Simulation summary

Mg2Si5O12 [I222] / HSE06 / calculated minimum direct band gap: 7.14 eV